Calculated properties

When trigonal In₂Ga₃AlN₆ (No. 156) is calculated with SevenNet-0+D3(BJ) (machine-learned potential), the bulk modulus is 169 GPa.